## vacuum-separated HfO₂ (101) slab containing 8 cation planes and constructed from the non-centrosymmetric orthorhombic structure (space group Pca2_1), polar axis: c, adsorbed HF: 3 per face, cell area: 36 Å²
r2SCAN+rVV10 results
remark: not checked against measurements; it may have no barrier to the lower form; only metastable
Δd_1,2/d_bulk (cation layers counted from the positive-polarization face): -4.6 %
Δd_2,3/d_bulk (cation layers counted from the positive-polarization face): 2.1 %
Δd_3,4/d_bulk (cation layers counted from the positive-polarization face): 2.0 %
Δd_4,5/d_bulk (cation layers counted from the positive-polarization face): 1.7 %
Δd_5,6/d_bulk (cation layers counted from the positive-polarization face): 1.5 %
Δd_6,7/d_bulk (cation layers counted from the positive-polarization face): 1.3 %